First-principles data

At the DFT-r2SCAN level, Cr2Fe5 in #139 shows an average volume per atom of 12 Å³/atom.
According to WC, Ga6AsP5 in #146 has an average volume per atom of 21 Å³/atom.